| Formula | Space group | Case | Method | Remark | Result |
|---|---|---|---|---|---|
| Cs3SbO | P-4m2 | - | HSE06 | - | theoretical minimum direct energy gap 0.98 eV; theoretical SOC-corrected band gap 0.87 eV |
| Ru15Zn2Al | C2/m | - | r2SCAN | - | atomic volume 13.6 Å^3/atom |
| Zr2TeI2 | P-62c | scheme: MBD-FI, parts: layers | the tool for HSE06 with many-body dispersion | - | HSE06 exfoliation energy without dispersion correction -2.1 meV/Å² |
| CaAgTlIn(001) slab | Pmma | - | the study of adsorption in BEEF-vdW (on RPBE's structures) | - | standard deviation of the hydrogen adsorption energy over the BEEF-vdW ensemble 0.07 eV; BEEF-vdW ensemble standard deviation of the CO adsorption energy 0.17 eV; σ_BEEF-vdW(ΔE_ads(H) − ΔE_ads(CO)) 0.12 eV |
| ordered Ga0.5Al0.5Sb | I-42d | - | an optimally tuned hybrid (PBE-based) | - | tuned short-range Hartree–Fock exchange fraction 27.4 %; second central moment of the Wannier function used in the tuning procedure 3.93 Å² |
| V2B5 | R-3m | treated as non-magnetic | r2SCAN | - | E_form -0.57 eV per atom |
| Hf2N | P-3m1 | - | r2SCAN | - | atomic volume 15.5 Å^3/atom |
| ZnGa2GeAsP3 | P212121 | - | r2SCAN | - | static relative permittivity ε_r screening a point charge 12.3 |
| In2MoO6 | P4_2/mnm | - | r2SCANh | - | theoretical band gap 2.18 eV |
| La7Sc8ThO24(01-2) slab | P-1 | - | r2SCAN | - | workfunction 2.29 eV |
| ordered Mg0.75Cd0.25O | Cmmm | - | r2SCAN | - | E_form -2.47 eV per atom |
| CaWN2 | P6_3/mmc | - | r2SCAN+rVV10 | - | atomic volume 11.1 Å^3/atom |
| In2ZrSe2(01-13) slab | P-3m1 | - | r2SCAN+rVV10 | perhaps lowered by a distortion | surface energy σ 0.33 J m⁻² |
| TiZnGe | I4/mmm | - | r2SCAN | - | ρ 6.67 g/cm3; energy relative to the most stable decomposition products 28 meV per atom; cohesive energy of the solid 3.76 eV per atom; total density of states (TDOS) at E_F 0.42 per eV per atom |
| KTb3Ni8As8 | P4/mmm | - | r2SCAN | 4f moments left out | total magnetic moment per atom 0.00 Bohr magnetons per atom |
| GdAl34BN36 | P3m1 | - | r2SCAN | - | E_form -1.55 eV per atom |